Simulation summary

InGeTe (R-3m), neutral tellurium vacancy (VTe); r2SCAN+rVV10; change of the net moment by a vacancy 0.00 μB
InRbTe2 (I4/mcm); a fit to the RPA's screening (on r2SCAN's bands); inverse range of the screening 1.14 Å⁻¹
NbZr5C6 (C2/m), interstitial nitrogen atom (N_i); r2SCAN; change of the cell's net moment with one N atom added 0.00 μB
Ag3Pt7 (Amm2), interstitial carbon atom (C_i); r2SCAN; binding energy of one added C atom -1.17 eV; volume that one added C atom takes up 9.0 Å³; change of the cell's net moment with one C atom added 0.00 μB